Calculated properties

crystal, space group, functional, result
FeNi6Pt2, C2/m, DFT (r2SCAN), magnetic moment 0.9 μB/atom
TlMnVSe3, "Cmcm, #63", DFT (r2SCAN), density of states at the Fermi level 0.22 per eV per atom